formula	case	method	remark	result
hydroxylated monoclinic HfO2(-111), with 2.3 terminal OH, 2.3 bridging OH and 2.3 H2O per nm²	one impact of a neutral 50 eV Ar atom, target at 0 K, bombarded at normal incidence, line of incidence 1.16 Å from H (0.2 Å above the surface) and 1.18 Å from O (0.3 Å deep), depth zero at the highest host atom, negative on the vacuum side	r²SCAN molecular dynamics	one trajectory, not a mean	instantaneous penetration depth of the projectile at 176.5 fs -4.27 Å
(2×1)-reconstructed silicon (100) surface with one fluorine atom bonded to each dimer atom	one impact of a neutral 50 eV Ar atom, normal incidence, aimed at a point 0.1 Å from the middle of the widest gap between the top atoms, trajectory passing 1.89 Å from a Si atom 1.2 Å below the top and 0.15 Å from a Si atom 2.5 Å below the top, slab at 0 K, at peak force on the projectile	r²SCAN molecular dynamics	the slab is thin for this impact; one trajectory, not a mean	depth of the impinging particle referenced to the topmost atom of the host (positive downwards) 1.26 Å